Crystal	Space group	Case	Method	Remark	Result
Zr13V2Ni12Al3	P1	close pair	r2SCAN	-	density of states within about 0.4 eV of the Fermi level 0.762 states/eV per atom; spin polarisation near the Fermi level 2.27 %; net spin moment of the cell 3.163 μB; largest spin moment on one atom 2.280 μB
NbIr4Al5	P4/mmm, #123	-	PBEsol	-	bulk modulus 218 GPa
ordered Zr0.5Ti0.5C	R-3m, #166	(11-20)-oriented surface, 6.4 Å film	r2SCAN+rVV10	-	density of states within about 0.2 eV of the Fermi level 0.169 states/eV per atom
Co2Os2Ga	Cm	-	r2SCAN	-	volume 12.5 Å³ per atom
ordered Mo2.5W0.5FeS4	P1, #1	-	HSE06	doubtful: it includes the strain energy of another functional's geometry	energy of mixing from Mo3FeS4 and W3FeS4 in the P-1 structure -5.483 meV/atom
ordered Y2NBr0.5Cl2.5	Cm, #8	-	SevenNet-l3i5+D3(BJ) (machine-learned potential)	-	shear modulus (Hill average) 20.27 GPa; Young's modulus (Hill average) 50.72 GPa; highest zone-centre vibration of the computed cell 575.6 cm⁻¹; energy of mixing from Y2NCl3 and Y2NBr3 in the C2/m structure -2.762 meV/atom; Poisson's ratio (Hill average) 0.251; longitudinal speed of sound in a polycrystal 3.936 km/s
ordered VPtS0.5Se3.5	Pm, #6	neutral selenium-site vacancy (site 6 of 7), 24-atom cell	HSE12	-	net spin moment of the cell 2 μB; largest spin moment on one atom 1.336 μB
LaAuZn2Ge	I4mm, #107	nickel atom occupying a gold lattice site, 1 in 5	PBEsol	-	substitution energy 0.51 eV
Mg2Si	P-62m, #189	(10-10)-oriented surface, 6.1 Å film	r2SCAN+rVV10	doubtful: it includes the strain energy of another functional's geometry	surface energy 1.10 J/m²
SrFeCoSi2	-	thin film exposing the (100) face, about 12 Å thick	r2SCAN	doubtful	density of states within about 0.2 eV of the Fermi level 0.432 states/eV per atom; spin polarisation near the Fermi level -12.04 %; largest spin moment on one atom 2.266 μB
ordered In0.5Ga0.5AlO3	C2/c, #15	(001)-oriented surface, 10.4 Å film	HSE12s+SOC	-	ionization potential 8.21 eV
K2N2O5	P1	neutral K vacancy (6-fold site), 54-atom cell	LDA	-	theoretical widest gap near the Fermi level 2.273 eV; theoretical gap between filled and empty levels 0.035 eV
GeBiTe3	P-31m, #162	antimony atom occupying a bismuth lattice site, 1 in 6	PET-OMAD-S+D3(BJ) (machine-learned potential)	-	substitution energy 0.34 eV
Sc2Rh5B2Si	P4/mbm, #127	antimony atom occupying a silicon lattice site, 1 in 4	r2SCAN+SOC	-	substitution energy 1.06 eV
Mg4IrPdIn2	P-6m2, #187	-	r2SCAN	-	volume 19.5 Å³ per atom
Zr3Pt	Pm-3n	-	r2SCAN	-	density of states within about 0.4 eV of the Fermi level 1.036 states/eV per atom
CrPd5Te	P4/mmm, #123	neutral palladium-on-tellurium antisite, 28-atom cell	HSE06	not the ground state	net spin moment of the cell 14.69 μB; largest spin moment on one atom 3.615 μB
InMnI3	C2/m, #12	(001)-oriented surface, 10.6 Å film	PBEsol	not the ground state	largest spin moment on one atom 4.322 μB
ordered Cs0.5K0.5MgSb	P4mm, #99	-	mBJ	-	mean electron effective mass 0.32 electron masses
Sc7Co2Se2	Imm2	(010) surface, 20.7 Å film	r2SCAN	-	density of states within about 0.2 eV of the Fermi level 0.825 states/eV per atom
HfCoGe2	P4/nmm	W substituting for Hf, 1 in 8	rMS-RPBEl	-	density of states within about 0.4 eV of the Fermi level 0.480 states/eV per atom
Co2PtNi3	R-3m, #166	-	EAM (force field)	-	volume 11.3 Å³ per atom
Au5Ag2Al	Pbam	(100) surface, 8.4 Å film	PBEsol	-	work function 4.75 eV
SrNiSi3	I4mm, #107	aluminum atom occupying a silicon lattice site (5-fold site), 1 in 27	r2SCAN	-	substitution energy 0.25 eV